Computed values

1. Ga2Al2P3Sb [R3m]: DFT-PBEsol mean atomic volume 22 A^3/atom
2. TiPtZn [P-3m1, #164]: TM calculated energy gap 0.0 eV
3. chalcopyrite ZnSnSb2, -1% [110] uniaxial strain: DFT-HSE06 calculated energy gap 0.5 eV [observed: unstrained ZnSnSb2 (chalcopyrite, I-42d): band gap = 0.4 eV]
4. Y4FeRuNi2 [I4/mmm, #139]: MS-B86bl near-Fermi-level density of states (DOS, window half-width ≈ 0.2 eV) 0.406 states/eV per atom